First-principles data

Q: What does ωB97X-D3(BJ) give for gaseous HfCpMe (name: (cyclopentadienyl)(methyl)hafnium)?
A: The Hf Hirshfeld charge is 0.37 e, the Hirshfeld charge of the cyclopentadienyl ligand is -0.10 e and the Hirshfeld charge of the methyl ligand is -0.26 e.

Task: estimate the ωB97X-D3(BJ) result for gaseous Hf(OMe)4(NHMe2)⁺ (doublet, in loosely held pieces, cation of: (dimethylamine)tetramethoxohafnium) (remark: DFT may falsely share the charge between the ion's pieces).
Answer: Hf Hirshfeld charge 0.90 e and Hirshfeld spin density on Hf 0.00